AlZrCN (R3m) by LDA → calculated band gap Eg 0.00 eV
RuCuAl2 (Cmmm) by HSE06 → calculated band gap Eg 0.00 eV
MoCoP (P-62m) by r2SCAN → calculated band gap Eg 0.00 eV
FeBiTe (P21/c) by PBE0 (remark: doubtful: the cells may differ in a second way, such as a distortion that only some of them made, so their differences needn't come from the stated change) → calculated band gap Eg 1.35 eV
SrMgS2O8 (R-3), +3% biaxial strain in the (0001) plane, other dimensions held by vdW-DF3-opt1 → calculated band gap Eg 5.86 eV
η-Mn3N2, +3% biaxial strain in the (001) plane by TM → calculated band gap Eg 0.00 eV
Mg2HgO3 (Pmmm) by HSE06 (remark: doubtful) → calculated band gap Eg 0.30 eV
LuScSe2BrCl (Pmm2), on the lattice of LuScS2BrCl by TASK → calculated band gap Eg 2.39 eV
AlB2PAs2 (Imm2), -1% uniaxial strain along [010] by HSE06 → calculated band gap Eg 1.40 eV
YInCO (R-3m) by WC → calculated band gap Eg 0.44 eV
TaVMoRu (P4mm), +1% biaxial strain in the (100) plane by HSE06 → calculated band gap Eg 0.00 eV
In2Al3PAs4 (I-4m2) by r2SCAN+D3(BJ)-ATM → calculated band gap Eg 1.47 eV